Calculated properties

Calculations on wurtzite indium mononitride (space group P6$_{3}$mc, #186) with MACE-MPA-0+D3(BJ) (machine-learned potential) yield a bulk modulus B$_{0}$ of 120 GPa. In experiments on it, the bulk modulus is 139 GPa (wurtzite, X-ray). With PET-MAD-S 1.6 (machine-learned potential), we obtain for HfTi$_{8}$ (space group Amm2, #38) a bulk modulus B$_{0}$ of 104 GPa. With MACE-MPA-0 (machine-learned potential), we obtain for SrMnPbBi (space group I4/mmm, #139) (remark: not the ground state) a bulk modulus B$_{0}$ of 30 GPa. Calculations on Zn6S5Te (space group Cm) with Stillinger-Weber (force field) yield a bulk modulus B$_{0}$ of 89 GPa. With DFT (PBEsol), we obtain for MgZn5Te6 (space group Pmm2) a bulk modulus B$_{0}$ of 47 GPa. Calculations on fcc gold with optB88-vdW yield a bulk modulus B$_{0}$ of 146 GPa. When it is measured, the bulk modulus is 173.2 GPa (298 K, isothermal). With SevenNet-l3i5 (machine-learned potential), we obtain for half-Heusler lithium zinc arsenide a bulk modulus B$_{0}$ of 53 GPa. With MACE-MPA-0 (machine-learned potential), we obtain for rock-salt mercury(II) telluride a bulk modulus B$_{0}$ of 45 GPa. Experimentally, HgTe (zincblende, F-43m) has a bulk modulus of 42.3 GPa.